Calculated properties

HSE06 predicts that Cu2HfTe3 (C2/m) (uniaxially strained by -2.4% along [100]) has a calculated electronic band gap of 0.74 eV.
r2SCAN predicts that V6Ni3Pt (Amm2) (at 4 GPa) has an electronic DOS in a window of about ±0.2 eV centered on the Fermi energy of 0.907 states/eV per atom.
r2SCAN+rVV10 predicts that AuPd2Te6 (P-31m) (+2.4% (0001) biaxial strain, out-of-plane dimension fixed) has an electronic DOS in a window of about ±0.2 eV centered on the Fermi energy of 0.518 states/eV per atom, an E(ε) − E(0) of 14.72 meV/atom and a ⟨σ∥⟩ (tension positive) of 3.757 GPa.
HSE06 gives NPtV3 (Pm-3m) a V/N of 11.7 Å3/atom.